Simulation summary

otherwise clean Si(111)-2×2 with adatoms, reaction Cl* + H* → HCl(g) (recombinative desorption) at an adatom and the nearest rest atom (Si-Cl and Ge-H), 1.54 nm² cell; r2SCAN+rVV10; Cl-H distance at the transition state (a bond that the reaction forms): 1.51 Å; Ge-H distance at the transition state (a bond that the reaction breaks): 1.88 Å; Si-Cl distance at the transition state (a bond that the reaction breaks): 2.84 Å; lower bound on the transition state's imaginary frequency: 269 cm-1
otherwise H-terminated Si(001)-(2×1), reaction Cl* + H* → HCl(g) (recombinative desorption) with one atom from each of two neighbouring top atoms that aren't dimerised (SiH-Cl and SiH-H), cell cross-section 2.36 nm² parallel to the surface; r2SCAN+rVV10; Cl-H distance at the transition state (a bond that the reaction forms): 1.93 Å; Si-H distance at the transition state (a bond that the reaction breaks): 1.71 Å; Si-Cl distance at the transition state (a bond that the reaction breaks): 3.16 Å; lower bound on the transition state's imaginary frequency: 600 cm-1